First-principles data

At the MACE-MPA-0 (machine-learned potential) level, a neutral Zr vacancy in MgZrCo (space group Cmcm) (36-atom cell, from the pure elements) shows a formation enthalpy of 3.32 eV. At the MACE-MPA-0 (machine-learned potential) level, a neutral Rh-on-Zn antisite in CaRhZn (space group C2/m) (36-atom cell, from the pure elements) shows a formation enthalpy of -0.03 eV. At the MS-PBEl level, a neutral Co monovacancy (VCo) in ZnCoSb (space group #216) (24-atom cell, from the pure elements) (remark: doubtful: it includes the strain energy of another functional's geometry) shows a formation enthalpy of 0.11 eV. According to GGA-PBEsol, a neutral H interstitial defect (H_i) in Zr2N (space group #164) (27-atom cell, N-rich) has a formation enthalpy of -1.27 eV.